Calculated properties

With optPBE-vdW, we obtain for Fe substituting for Mn in CoMnO3 (R-3) (1 in 8) a total spin moment per cell of 0.999 μ_B and a maximum spin magnetic moment on a single atom of 3.284 μ_B.
With HSE12, we obtain for a tungsten-on-molybdenum substitution in tetragonal Mo2TaVO10 (P4mm, tetragonal) (site fraction 1/4) a total spin moment per cell of 4 μ_B and a maximum spin magnetic moment on a single atom of 0.871 μ_B.
Calculations on a zinc-on-palladium substitution (4-fold site) in orthorhombic Pd3FeLa2As4 (C222, orthorhombic) (site fraction 1/9) with DFT (PBEsol) (remark: not the ground state; doubtful) yield a total spin moment per cell of 6.014 μ_B.
Calculations on a neutral vacant francium site (12-fold site) in cubic IrFr3F6 (Fm-3m, cubic) (40-atom supercell) with r2SCAN meta-GGA yield a total spin moment per cell of 1 μ_B and a maximum spin magnetic moment on a single atom of 0.157 μ_B.
With optB86b-vdW, we obtain for an iridium-on-copper substitution in cubic Cu3N (site fraction 1/24) (remark: doubtful) a total spin moment per cell of 0.052 μ_B and a maximum spin magnetic moment on a single atom of 0.026 μ_B.
Calculations on a neutral vacant cadmium site (site 2 of 2) in hexagonal HgCd2S3 (P63mc, hexagonal) (36-atom supercell) with mBEEF (remark: doubtful: the moment doesn't fit the electron count, so bands are partly filled on this k-mesh) yield a total spin moment per cell of 1.219 μ_B and a maximum spin magnetic moment on a single atom of 0.159 μ_B.
Calculations on an iridium-on-silicon substitution in tetragonal Ba3SiO5 (I4/mcm, tetragonal) (site fraction 1/4) with mTASK yield a total spin moment per cell of 1.001 μ_B and a maximum spin magnetic moment on a single atom of 0.623 μ_B.
With rVV10, we obtain for a phosphorus-on-selenium substitution (next to 3 Ti) in trigonal Sn2TiS2Se4 (P-3m1, trigonal) (site fraction 1/16) (remark: doubtful: the moment doesn't fit the electron count, so bands are partly filled on this k-mesh) a total spin moment per cell of 0.555 μ_B and a maximum spin magnetic moment on a single atom of 0.074 μ_B.